1. Nb3TaCN [#44]: AM05 density of states within about 0.2 eV of the Fermi level 0.766 states/eV per atom